Simulation summary

At the PBEsol (partly with r2SCAN force constants) + T-matrix and Boltzmann transport level, a Bi dopant on a Si site (BiSi) in β-Si3N4 (charge -1, Bi relaxed off the site, like an interstitial beside a vacancy, no free-carrier scattering, 1e20 defects/cm³) (remark: the same calculation in r2SCAN missed its lab check on dopants that give free carriers; this method makes the pure crystal's conductivity far too high) shows a mean phonon-defect scattering rate from the mass change alone (2 THz) of 13 ns⁻¹, a mean phonon-defect scattering rate from the mass change alone (3 THz) of 180 ns⁻¹, a mean phonon-defect scattering rate from the mass change alone (4 THz) of 500 ns⁻¹, a mean phonon-defect scattering rate from the mass change alone (6 THz) of 120 ns⁻¹, a mean phonon-defect scattering rate from the mass change alone (8 THz) of 78 ns⁻¹ and a mean phonon-defect scattering rate from the mass change alone (12 THz) of 67 ns⁻¹.
According to one-shot HSE06 on r2SCAN+rVV10 orbitals and geometries, a substrate-free ZrO2 film with a thickness of 8 cation layers, cut parallel to the (011) plane of the polar Pca21 crystal (polar axis c, at -3% biaxial strain, bare) (remark: not checked against measurements; it may have no barrier to the lower form; only metastable; the k-mesh can miss a band edge) has an electron affinity (from the bulk band edge, polarization's positive face) of 1.56 eV and an electron affinity (from the bulk band edge, polarization's negative face) of 2.84 eV.
According to r²SCAN, the 19 non-hydroxyl O atoms (those within 4 Å of the defect) at an O vacancy holding two H (charge +2; as one H on metal and a hydroxyl; the missing O was bonded to 1 In and 2 Ga; nearest metals Ga at 1.8 Å, In at 2.2 Å, Ga at 2.5 Å, Ga at 3.4 Å and Ga at 3.8 Å) in non-crystalline In–Ga–Zn oxide with [In]:[Ga]:[Zn] = 2:3:1 (remark: not checked against measurements; a learned potential made the glass; without the cell's charged background, about 0.2 eV higher per unit of positive charge) has a mean initial-state O 1s binding-energy shift (relative to the same atoms without the defect) of 0.17 eV.
At the r²SCAN level, an extra Ir atom in hydrogenated amorphous silicon carbide (SiC:H) with 42% H (charge -1, mean over cells' lowest sites) (remark: this method missed its lab check; the glass is a bond-switching model) shows a distance from Ir to its nearest atom of 1.96 Å.
According to GGA-PBEsol, the band of the O-H stretch of weakly hydrogen-bonded OH bonded to Si (3 modes per cell) at the reacting site before the step O-HfBr3* + H2O → O-HfBr2(OH)* + HBr (earlier: HfBr4 binds at O-H and loses Br as HBr) on alpha-cristobalite SiO2 (101) surface carrying 4.9 × 10¹⁴ single silanols/cm² (1.6 nm² cell) (remark: not checked against measurements) has an infrared intensity (per cell, field normal to the surface) of 180 km/mol.
According to RPBE on r2SCAN geometries, Au on Si's site in NiSi2 (Fm-3m) (rich limits set by the pure elements or spontaneous vacancies, ignoring other compounds) (remark: not checked against measurements) has a solution energy (Ni-rich, Au from bulk Au) of -0.27 eV and a solution energy (Si-rich, Au from bulk Au) of 0.20 eV.
According to LDA, polar orthorhombic (Pca21) HfO2 with Y on 12.5% of the cation sites, Ge on 6.25% of the cation sites and compensating vacancies on 3.12% of the O sites (stress-free, one quasi-random Hf26Y4Ge2O62 cell, single domain, axis 1 the long one and 3 along the polarization as counted from fluorite) (remark: not checked against measurements) has a piezoelectric constant d31 of -0.2 pm/V, a piezoelectric constant d32 of -1.0 pm/V, a piezoelectric constant d15 of 1.4 pm/V and a piezoelectric constant d24 of 10.9 pm/V.
At the r2SCAN-D4//ωB97X-D3(BJ) level, the gas-phase ion-pair formation e⁻ + Mg(OH)(Me-amd) → Mg(Me-amd)⁺ + OH⁻ + e⁻ (Me-amd: N,N'-dimethylacetamidinato) (remark: not checked against measurements) shows a thermochemical threshold energy at 0 K of 8.97 eV.
At the ωB97X-D3(BJ) level, the transition state for the gas-phase silylation reaction GaF3 + SiHCl3 → Ga(SiCl3)F2 + HF (singlet path) shows a H-F distance (forming bond) of 1.17 Å and a H-F Mayer bond order (forming bond) of 0.42.
According to HSE06 on r2SCAN geometries, an O atom (bonded to 3 In; to 4 In without the defect; 1.56 Å from the defect) at interstitial H (charge -1; as a hydroxyl; nearest metals In at 2.5 Å, In at 2.5 Å, In at 2.6 Å, In at 2.8 Å and In at 3.2 Å) in In-Ga-O in the amorphous phase (In:Ga at. ratio 3:1) (remark: such values missed their lab check; a learned potential made the glass; metals trap two of the electrons, and in HSE06 such forms are almost never as stable as charge +1; includes a lasting rearrangement of the glass; the sign means little, as η is near 1) has a quadrupole coupling C_Q of ¹⁷O of -2.16 MHz.
According to r²SCAN, the Mn-Si pair (MnGa–SiGa) in wurtzite GaN (charge 0, Cs symmetry, local vibrational mode: the 6th highest of 8, in a phonon gap) has a share of the mode's kinetic energy (on the defect's Si) of 0.41, a share of the mode's kinetic energy (on an N 1.79 Å from the defect's Si) of 0.11, a share of the mode's kinetic energy (on an N 1.74 Å from the defect's Si) of 0.09, a share of the mode's kinetic energy (on an N 1.78 Å from the defect's Si, the higher in share of 2 such) of 0.04, a share of the mode's kinetic energy (on an N 1.78 Å from the defect's Si, the lower in share of 2 such) of 0.04 and an angle of the motion from the c axis (for the defect's Si) of 40 degrees.
At the r²SCAN level, an O atom (bonded to 2 In and 2 Zn; 3.74 Å from the defect) at interstitial H (charge -1; as a hydroxyl; nearest metals Zn at 2.5 Å, In at 2.7 Å, In at 2.8 Å, In at 3.0 Å and Zn at 3.1 Å) in non-crystalline In–Ga–Zn oxide with [In]:[Ga]:[Zn] = 2:1:2 (remark: such values missed their lab check; a learned potential made the glass; metals trap two of the electrons, and in HSE06 such forms are almost never as stable as charge +1; includes a lasting rearrangement of the glass) shows a quadrupole coupling C_Q of ¹⁷O of 2.64 MHz and a field-gradient asymmetry η of 0.84.
At the harmonic transition-state theory on r2SCAN+rVV10//rev-vdW-DF2 level, the RhCl(PF3)2* + Al* → Rh(PF3)2* + AlCl* step on the (211) surface of Rh (remark: the same calculation in rev-vdW-DF2 missed its lab check on barriers; the barrier may be far too high, as the path may not begin at the reactant's lowest pose; the path may not begin at the reactant's pose; the slab's lower magnetic state isn't used; further bonds break past the saddle) shows a log10 of the backward rate constant in s⁻¹ (300 °C, per site at unit coverages) of 0.8.
According to LAK on r2SCAN geometries, an In atom (bonded to 5 O; 3.18 Å from the defect) at an O vacancy holding two H (charge +2; as one H on metal and a hydroxyl; the missing O was bonded to 2 In and 1 Zn; nearest metals Zn at 1.9 Å, In at 2.0 Å, In at 2.0 Å, In at 3.2 Å and Zn at 3.9 Å) in In-Zn-O in the amorphous phase (In:Zn at. ratio 1:2) (remark: such values missed their lab check, which had only other elements; a learned potential made the glass) has a quadrupole coupling C_Q of ¹¹⁵In of -183 MHz.
At the r2SCAN with semicore states level, an O atom (bonded to 3 In and 1 Zn at 1.91 to 2.22 Å) in amorphous In-Ga-Zn oxide (In:Ga:Zn = 2:1:3) (defect-free, quenched sample 4) (remark: such values missed their lab check; a learned potential made the glass) shows a quadrupole coupling C_Q of ¹⁷O of 1.87 MHz.
At the rev-vdW-DF2 level, the F penetration TS at NiAl(100) (Al-terminated) (the most weakly bound atom of an adsorbed layer of 10.6 F atoms/nm² (7 per cell), with the others left on the surface, between its most stable site on the surface and that up to 2.15 Å deep) (remark: the saddle leads to a state with a displaced host atom) shows a height of F above the clean surface's top atoms of 0.10 Å, a distance from F to the nearest Al of 1.74 Å, a distance from F to the nearest other F of the layer of 2.36 Å and a Bader charge of F of -0.94 e.
At the rev-vdW-DF2 level, H adsorbed on the Co/Si-terminated (100) surface of CoSi with 5.1 preadsorbed P atoms per nm² (1.56 nm² cell) shows a shortest bond from adsorbate H to surface Co of 1.58 Å and a shortest bond from adsorbate H to surface Si of 1.73 Å.
At the GGA-PBEsol level, W occupying Mo sites at the (211) twin boundary of C11b MoSi2 (one solute atom per 0.85 nm²) (remark: not checked against measurements) shows a Rice-Wang change in the work of separation per solute atom (negative if embrittling) (solute at its most stable site on either fracture surface) of 0.00 eV.
At the rev-vdW-DF2 level, the reaction AlH(hfac)* → Al(hfac)* + H* on Cu(111) (hfac: hexafluoroacetylacetonate) (remark: this method missed its lab check) shows an activation barrier from the adsorbed reactant of 0.18 eV.
According to PBEsol on r2SCAN geometries, a Cd dopant on an Al site (CdAl) in OsAl (No. 221) (rich limits set by the pure elements or spontaneous vacancies, ignoring other compounds) (remark: not checked against measurements) has a solution energy (Os-rich, Cd from bulk Cd) of 2.52 eV and a solution energy (Al-rich, Cd from bulk Cd) of 3.22 eV.
At the r²SCAN level, a Ga atom (bonded to 5 O; to 4 O without the defect; 2.70 Å from the defect) at interstitial H (charge -1; as a hydroxyl; nearest metals Zn at 2.5 Å, Zn at 2.6 Å, Ga at 2.7 Å, In at 2.7 Å and In at 2.8 Å) in non-crystalline In–Ga–Zn oxide with [In]:[Ga]:[Zn] = 5:1:6 (remark: not checked against measurements; a learned potential made the glass; it may ionize in a larger cell; metals trap two of the electrons, and in HSE06 such forms are almost never as stable as charge +1; includes a lasting rearrangement of the glass; without the cell's charged background, about 0.2 eV higher per unit of positive charge; with the core hole its sign may differ) shows an initial-state Ga 1s binding-energy shift (relative to its element's mean in the defect-free film) of 0.05 eV and an initial-state Ga 1s binding-energy shift (relative to the same atom without the defect) of -0.16 eV.
According to r2SCAN ΔSCF on r2SCAN+rVV10 geometries, an O atom (in HO2; bonded to O, and to 2 Zn of the surface) of the adsorbed product of the step OH* + H2O2 → OOH* + H2O on hydroxylated (0001) slab of wurtzite ZnO (bridging OH: 5.6 nm⁻²) (coverage 0.92 per nm²) (remark: the slab has an unscreened polarization field; the slab's own field lowers the top's lines by roughly 0.2 eV against the substrate's; the product may have lower forms; less sure, as electrons probably drifted into a level that the hole pulls down) has a core-level O 1s binding energy (from the vacuum level of the adsorbate-free surface, calibrated to one measured line) of 534.71 eV and a core-level O 1s binding-energy shift (relative to the substrate's own line) of 1.43 eV.
According to r²SCAN, the Sn-Li pair (Sn_Hf–Li_i) in m-HfO2 (charge -1, atom: O with 1 Li at 1.93 Å and 3 Hf at 2.14 to 2.25 Å, 1.9 Å from the defect) has a Bader charge of O (ground state) of -1.37 e and a change in the Bader charge of O (from the perfect crystal) of -0.02 e.
According to r²SCAN, the F-O pair (F_i–O_i) in zinc blende Si0.5Ge0.5 (an ordered alloy, charge +1, Cs symmetry, atom: the defect's F, with 1 Si and 1 Ge as neighbours) has an on-site force constant (stiffest axis, with all other atoms held) of 23.2 eV/Å², an on-site force constant (middle axis, with all other atoms held) of 4.46 eV/Å² and an on-site force constant (softest axis, with all other atoms held) of 1.75 eV/Å².
At the r²SCAN level, a P dopant on a N site (PN) in Al7BN8 (No. 8) (an ordered alloy, on the 2a site with 1 B + 3 Al neighbours at a mean 1.83 Å) shows a distance from the P atom to its nearest neighbour, B (charge 0) of 1.93 Å and a displacement of the P atom from the lattice site (charge 0) of 0.04 Å.
According to transition-state theory on rev-vdW-DF2//r2SCAN+rVV10, the reaction N (adatom) + Si (top layer) → N (top layer) + Si (adatom) (an adatom's exchange into the top layer) on clean, fully strained Si0.75Ge0.25(001)-2×1, lattice-matched in plane to Si (strain −1.0%) (2.36 nm² cell) (remark: not checked against measurements; may be too high, as neighbouring dimers tilt alike at a saddle; one random arrangement of the alloy) has a log10 of the rate constant of crossing the barrier in s⁻¹ (400 °C) of 8.0, a log10 of the rate constant of crossing the barrier in s⁻¹ (600 °C) of 9.2, a log10 of the rate constant of crossing the barrier in s⁻¹ (800 °C) of 9.9 and a log10 of the rate constant of crossing the barrier in s⁻¹ (1000 °C) of 10.4.
At the PBE0-D3(BJ)/SMD//B3LYP-D4 level, the aqueous cleavage of the In-As bond of In(OH)2(H2O)-AsH2 (a cluster model of InAs) by water (4 further explicit waters, in pure water, hydrolysis) (remark: this method missed its lab check; the change with temperature is unreliable; the metal has fewer neighbors than in many solids, so may react far more easily than its film; the metal may hold too few waters; ωB97M-V's barriers on metals are below measured ones) shows a log10 of the Eyring rate per bond in s⁻¹ (80 °C, in pure water) of -1.0 and a log10 of the Eyring rate per bond in s⁻¹ (160 °C, in pure water) of 0.5.
At the r2SCAN-D4/SMD//B3LYP-D4 level, the NH3-aided aqueous reaction of water with the SiGe model cluster Ge(OH)3-SiH3 that breaks the Ge–Si bond (3 further explicit waters, etchant at 1 mol/L, associative path) (remark: this method missed its lab check; ωB97M-V's barriers for Ge and SiGe are far above those from measured etch rates) shows a Gibbs energy barrier at 25 °C (largest rise from the reactants or any minimum reached first) of 112.9 kJ/mol and a log10 of the Eyring rate per bond in s⁻¹ (25 °C, 1 mol/L of etchant) of -7.0.
At the r2SCAN+rVV10 level, wurtzite AlN with Sr on 4.17% of the cation sites and Hf on 4.17% of the cation sites (stress-free, one quasi-random Al44Sr2Hf2N48 cell, uniform polarization reversal through the layered hexagonal structure) (remark: this method missed its lab check; real films switch at far lower fields) shows an intrinsic coercive field from the path's steepest slope (forward) of 29.3 MV/cm and an intrinsic coercive field from the path's steepest slope (backward) of 29.0 MV/cm.
At the r2SCAN on HSE06 geometries level, the Bi-vacancy pair (BiSi–VSi) in diamond cubic Si (charge -1, spin 1, about C3v symmetry) (remark: such values missed their lab check; not corrected for spin contamination) shows a zero-field splitting D (spin-spin part only) of 469 MHz and a size of the zero-field splitting E (spin-spin part only) of 0.00 MHz.
According to LC-ωPBE + transition-state theory with a kT/h prefactor, a Si•(Si₂Ge) dangling bond near the SiO2/Si0.75Ge0.25(110) interface with the Si0.75Ge0.25 held to the Si in-plane lattice (0.8 Å into the Si0.75Ge0.25 from interface 2, total charge 0, reaction: Si• + HF → Si-F + H) (remark: one path at one site in one model; the released atom ends up bonded, not free; not checked against measurements) has a log10 of the zero-point-corrected forward rate per second (at 125 °C) of -4.9, a log10 of the zero-point-corrected forward rate per second (at 400 °C) of 2.6, a log10 of the zero-point-corrected reverse rate per second (at 125 °C) of -4.6 and a log10 of the zero-point-corrected reverse rate per second (at 400 °C) of 2.8.
According to HSE06 at r2SCAN's lattice, the N-Zn pair (NO–ZnGa) in beta-Ga2O3 (No. 12) (charge +3, at a 4-fold site of Ga and a 3-fold site of O, C1 but nearly Cs symmetry) has a mean distance from N to 2 O neighbours (for the defect's N) of 1.357 Å.